beta-Ga2O3 (C2/m), C on O's site next to Li on Ga's site | r2SCAN (remark: C_O–Li_Ga(0) has rearranged away from the named sites; C_O–Li_Ga(-1) has rearranged away from the named sites) | metastable transition level above valence band (0/-1) 2.42 eV
SiPF (R3m) | r2SCAN+rVV10 | formation energy -1.44 eV/atom
Ag2SeO3 (No. 14), O self-interstitial (O(i)) | HSE06 (remark: further charges may be stable) | transition level above valence band (0/-2) 2.72 eV | transition level below conduction band (0/-2) 0.63 eV
CuNi9O10 (120) surface (No. 2), O-terminated, with CuNi9O8 beneath, from the bulk band edges | r2SCAN+U | electron affinity 3.72 eV
MgGa2Te4 (No. 166) | r2SCAN+rVV10 | exfoliation energy 15.1 meV/Å² | exfoliation energy 33 meV/atom | exfoliation energy from a better stacking 15.4 meV/Å²
GeSiSe3 (No. 12), F at the Se position (F(Se)), Wyckoff position 4i (0.31, 0, 0.12), at the chemical potential limit that most favours the defect | r2SCAN+rVV10 with HSE06 band edges | formation energy with Fermi level in mid gap 1.03 eV
Y4GeTe4 (No. 12), Y self-interstitial (Y(i)), Δμ at the growth limit of lowest defect ΔHf | r2SCAN+rVV10 with HSE06 band edges (remark: further charges may be stable; Its formation energy is below zero at every Fermi level, so either the crystal takes up this defect in bulk, or a competing phase that would limit it isn't listed) | formation energy with Fermi level in mid gap -0.83 eV
La2ZnTiO6 (P21/c), self-trapped electron | r2SCAN | trapping energy 0.64 eV | level below conduction band 1.51 eV | distortion energy 0.87 eV | hopping barrier 0.28 eV
PbSnTe2 (No. 160), Tl at the Pb position (Tl(Pb)), Δμ at the growth limit of lowest defect ΔHf | r2SCAN+rVV10 with HSE06 band edges (remark: further charges may be stable) | formation energy with Fermi level in mid gap -0.31 eV
Ba4PtO6 (R-3c), (01-12) surface, ending in half a plane of Ba over O, from the bulk band edges | r2SCAN (remark: The ionisation energy lies outside the usual range, so it may be wrong) | ionization potential 1.45 eV
Cd4TeSe2S (No. 121), Eu at the Cd position (Eu(Cd)), Δμ at the growth limit of lowest defect ΔHf | r2SCAN+rVV10 with HSE06 band edges | formation energy with Fermi level at valence band top (charge +1) 1.01 eV | formation energy with Fermi level at valence band top (charge 0) 1.28 eV
hexagonal WSi2 (P6222), As on Si's site | HSE06 | transition level above valence band (+1/0) 0.44 eV | transition level below conduction band (+1/0) 0.00 eV
AgPO3 (P21/c), Eu on Ag's site | r2SCAN with HSE06 band edges (remark: further charges may be stable) | transition level above valence band (+2/+1) 1.25 eV | transition level below conduction band (+2/+1) 2.58 eV | transition level above valence band (+1/0) 3.65 eV | transition level below conduction band (+1/0) 0.17 eV
Cu2BeSiSe4 (101) surface (No. 121), terminated by a half-occupied layer of Be, with Se beneath | r2SCAN | outer atoms move out from slab middle (Be) -2.13 Å
CuBeGaSe3 (Cm), N on Se's site, site 2a at 0.18 0 0.41, in the growth that favours it most | r2SCAN with HSE06 band edges | formation energy with Fermi level at valence band top (charge 0) 2.16 eV | formation energy with Fermi level at valence band top (charge -1) 2.28 eV
Ti8ON7 (Fm-3m), dilute Mo solute | r2SCAN (remark: it replaces Ti) | heat of solution at saturation 2.22 eV | change of volume 0.7 Å³ per solute atom